1. an O vacancy in amorphous InGaZnO4 of low density (4.75 g/cm³), 168-atom sample no. 7: HSE06 (relaxed in HSE06) (remark: a learned potential made the glass; not checked against measurements; the RPA puts such levels lower in energy) energy of the conduction band minimum relative to the (+2/0) transition level, between each charge state's most favourable site 0.27 eV